Calculated properties

r²SCAN+D3(BJ) run on Sc4Se3SCl4 (space group Fmm2), (001) plane strained biaxially by -2% finished: lowest q = 0 optical phonon frequency ν_opt (minus sign if imaginary) = 83.21 cm-1
HSE run on Mg2Ni3As (space group R-3m) finished: lowest q = 0 optical phonon frequency ν_opt (minus sign if imaginary) = 99.39 cm-1
GGA-PBEsol run on half-Heusler HfIrAs finished: lowest q = 0 optical phonon frequency ν_opt (minus sign if imaginary) = 175.6 cm-1
GGA-PBEsol run on BAlAs2 (space group Pmm2), (001) plane strained biaxially by -3% finished: lowest q = 0 optical phonon frequency ν_opt (minus sign if imaginary) = 51.00 cm-1
rVV10 run on InSiTe3 (space group P-31m), (0001) plane strained biaxially by +0.8% finished: lowest q = 0 optical phonon frequency ν_opt (minus sign if imaginary) = 25.44 cm-1
r²SCAN run on chalcopyrite CuGaSe2, uniaxially strained by +1.6% along [100], zero transverse strain finished: lowest q = 0 optical phonon frequency ν_opt (minus sign if imaginary) = 65.82 cm-1
GGA-PBEsol run on SrGaBS4 (space group P4/nbm) finished: lowest q = 0 optical phonon frequency ν_opt (minus sign if imaginary) = 54.33 cm-1, relative permittivity ε_r (electronic contribution, averaged over directions) = 5.132, n_avg (long-wavelength limit, mean over directions) = 2.265, birefringence n_∥ − n_⊥ relative to the optic axis = 0.234
LDA run on zincblende AlSb, applied [110]–[001] shear of +1.5% finished: lowest q = 0 optical phonon frequency ν_opt (minus sign if imaginary) = 314.7 cm-1
HSEsol+SOC run on ZrVSn (space group I4/mmm) finished: lowest q = 0 optical phonon frequency ν_opt (minus sign if imaginary) = 97.97 cm-1
PBEsol+D3(BJ) run on CdHg3SeTe3 (space group Amm2) finished: lowest q = 0 optical phonon frequency ν_opt (minus sign if imaginary) = 11.05 cm-1
GGA-PBEsol run on CsLiZnTe2 (space group I-4m2) finished: lowest q = 0 optical phonon frequency ν_opt (minus sign if imaginary) = 54.52 cm-1, relative permittivity ε_r (electronic contribution, averaged over directions) = 6.302, mean κ_lat (T = 300 K) = 1.327 W/mK, lattice thermal conductivity κ_⊥ (normal to c) at 300 K = 1.579 W/mK, κ_L along the c axis at 300 K = 0.823 W/mK, average lattice thermal conductivity of the isotopically pure crystal at 300 K = 1.351 W/mK
BLYP run on KMgBN2 (space group I-4m2) finished: lowest q = 0 optical phonon frequency ν_opt (minus sign if imaginary) = -200.9 cm-1
GGA-PBEsol run on Mn2Fe2PdPt (space group P2/m), lattice fixed to that of Mn2Fe2PdNi (remark: doubtful) finished: lowest q = 0 optical phonon frequency ν_opt (minus sign if imaginary) = 108.7 cm-1
MACE-MPA-0 (machine-learned potential) run on Gd2BiO2 (space group I4/mmm), +1% uniaxial strain along [001], other dimensions held finished: lowest q = 0 optical phonon frequency ν_opt (minus sign if imaginary) = 46.04 cm-1
GGA-PBEsol run on MgZn2SSe2 (space group I-4m2), (100) plane strained biaxially by +2% finished: lowest q = 0 optical phonon frequency ν_opt (minus sign if imaginary) = 62.49 cm-1, mean κ_lat (T = 300 K) = 11.30 W/mK, lattice thermal conductivity κ_⊥ (normal to c) at 300 K = 12.97 W/mK, average lattice thermal conductivity of the isotopically pure crystal at 300 K = 11.76 W/mK
GGA-PBEsol run on RbScO2 (space group P63/mmc), at 3 GPa finished: lowest q = 0 optical phonon frequency ν_opt (minus sign if imaginary) = 74.52 cm-1